formula	case	theory	remark	soft TO mode frequency for E ∥ a [cm-1]	soft-mode frequency along the b axis [cm-1]	frequency of the c-polarised soft phonon [cm-1]	fraction of the a-axis ionic permittivity due to the soft mode	soft-mode fraction of the ionic dielectric tensor component ε_ion,bb	soft-mode fraction of the ionic dielectric constant along c
cell of 16 ZnO formula units in the NaCl structure with 1 Be substituting for Zn	R3m, stress-free, axes apc ≤ bpc ≤ cpc	LDA	the same calculation in r2SCAN+rVV10 missed its lab check	177	177	177	0.11	0.11	0.11